Crystal  System  Functional  Remark  Quadrupole coupling C_Q of ¹¹⁵In [MHz]
a-InGaZnO<sub>4</sub> at a low density of 5.53 g/cm³  In atom (bonded to 6 O; 3.34 Å from the defect) at an O vacancy (charge +2; the missing O was bonded to 2 In and 2 Zn; nearest metals In at 2.0 Å, Zn at 2.5 Å, In at 2.6 Å, Zn at 3.1 Å and Zn at 3.3 Å)  LAK on r2SCAN geometries  such values missed their lab check, which had only other elements; a learned potential made the glass; includes a lasting rearrangement of the glass  -267